{"compound": "monoclinic W₃Ge₂Si₄", "space_group": "C2/m", "method": "DFT (PBE)", "lattice parameter a [Å]": 8.635, "b [Å]": 3.266, "unit-cell edge length c [Å]": 9.827}
{"compound": "rhombohedral InGaO₃(0001) surface", "space_group": "R3̄", "system": "4.7 Å slab", "method": "DFT (PBEsol)", "mean nearest-neighbour distance [Å]": 1.993, "distance between the top and bottom atomic planes of the slab [Å]": 3.035, "separation of the closest pair of atoms [Å]": 1.992}
{"compound": "trigonal Ga₂NP", "space_group": "P3m1", "method": "DFT (PBEsol)", "lattice parameter a [Å]": 3.514, "unit-cell edge length c [Å]": 17.34}
{"compound": "ordered NaIn₀.₅Ga₁.₅O₃", "system": "sheet", "method": "DFT (PBE)", "remark": "doubtful", "ionization potential (IP) [eV]": 4.34}
{"compound": "orthorhombic nickel monosilicide", "space_group": "Pmmn", "experiment": "NiSi (Pnma): formation enthalpy -20.6 kcal/mol (298 K)", "method": "DFT (PBEsol)", "E_form [eV/atom]": -0.55}
{"compound": "rhombohedral ordered Ga₀.₅Al₀.₅Sb(112̄0) surface", "space_group": "R3m", "system": "13.2 Å slab", "method": "DFT (PBE)", "electron affinity χ [eV]": 3.98}
{"compound": "YLuCl6", "space_group": "C2", "method": "HSE03", "theoretical energy band gap [eV]": 5.81}
{"compound": "tetragonal Ti₂NbN₃(110) surface", "space_group": "I4/mmm", "system": "8.6 Å slab", "method": "DFT (PBEsol)", "WF [eV]": 3.00}
{"compound": "aluminium antimonide", "system": "neutral missing Al atom (V_Al), Sb-rich environment, 54 atoms per supercell", "method": "DFT (PBEsol)", "defect formation energy [eV]": 2.21}
{"compound": "SnSeTe", "system": "I incorporated on the Se sublattice (I_Se) in a sheet, 25% I doping", "method": "DFT (PBE)", "remark": "doubtful", "WF [eV]": 5.06}
{"compound": "AgCu3O2", "space_group": "R-3m", "system": "(0001) surface, 6.1 Å film", "method": "PBEsol+U+D3", "theoretical minimum direct band gap [eV]": 1.178}
{"compound": "monoclinic Pt₃Se₄Te₂(100) surface", "space_group": "C2/m", "system": "6.7 Å slab", "method": "DFT (PBEsol)", "remark": "doubtful", "average DOS within approximately ±0.2 eV of the Fermi level [states/eV per atom]": 0.358}
{"compound": "TiMoTe4", "space_group": "P-6m2", "method": "DFT (PBEsol)", "average DOS within approximately ±0.4 eV of the Fermi level [states/eV per atom]": 0.424}
{"compound": "monoclinic ordered NiGe₀.₅Si₀.₅", "space_group": "P2₁/m", "system": "Co incorporated on the Ni sublattice (Co_Ni) (site 1 of 2), 25% Co doping", "method": "DFT-LDA", "average DOS within approximately ±0.4 eV of the Fermi level [states/eV per atom]": 0.300}
{"compound": "HfZrO4", "space_group": "P-421m", "system": "neutral Hf vacancy, 24-atom cell", "method": "DFT (PBE)", "remark": "doubtful: the moment doesn't fit the electron count, so bands are partly filled on this k-mesh", "total spin magnetic moment of the cell [μB]": 0.703, "maximum spin magnetic moment on a single atom [μB]": 0.305}
{"compound": "rhombohedral ordered Sn₀.₅Ge₀.₂₅Si₀.₂₅(112̄0) surface", "space_group": "R3m", "system": "4.3 Å slab, dangling bonds saturated with H", "method": "DFT (PBEsol)", "excess energy per unit surface area vs. the bulk and free H₂ molecules [J/m2]": 0.351}
{"compound": "orthorhombic RuCuAl₂(110) surface", "space_group": "Cmme", "system": "8.6 Å slab", "method": "DFT (PBE)", "average DOS within approximately ±0.2 eV of the Fermi level [states/eV per atom]": 0.509}
{"compound": "trigonal titania", "space_group": "P3₁21", "system": "P incorporated on the O sublattice (P_O), sublattice concentration 1/18", "method": "r2SCAN meta-GGA", "lattice parameter a [Å]": 5.608, "unit-cell edge length c [Å]": 6.072, "average of the 2 shortest interatomic distances from the doping site [Å]": 2.414, "atomic volume change ΔΩ/Ω_0 [%]": -6.244}
{"compound": "Ga2Al3P2As3", "space_group": "Cm", "method": "PET-OMat-S (machine-learned potential)", "average volume per atom [Å³ per atom]": 22.5}
{"compound": "MgCaCl4", "space_group": "P2/m", "method": "PBE+D3(BJ)", "average volume per atom [Å³ per atom]": 24.7}
{"compound": "InSc2AlO6", "space_group": "Cm", "method": "DFT (PBE)", "average volume per atom [Å³ per atom]": 12.8}
{"compound": "monoclinic NbSnS₄", "space_group": "P2/m", "system": "neutral Sn-on-S antisite (Sn_S) (next to 2 Nb and 1 Sn), relative to the pure elements, supercell of 24 atoms", "method": "PET-OMAD-S (machine-learned potential)", "remark": "doubtful: it includes the strain energy of another functional's geometry", "defect formation energy [eV]": 1.07}
{"compound": "tetragonal MnFeCo", "space_group": "I4mm", "method": "MEAM (force field)", "remark": "without LO-TO splitting", "top zone-centre optical mode [1/cm]": 280}
{"compound": "monoclinic ZrTi₂VC₂N₂", "space_group": "P2/m", "method": "DFT (PBE)", "density ρ [g/cm³]": 5.848, "mean nearest-neighbour distance [Å]": 2.135, "lattice parameter a [Å]": 5.329, "b [Å]": 3.080, "unit-cell edge length c [Å]": 10.19, "lattice angle β of the conventional cell [°]": 100.1}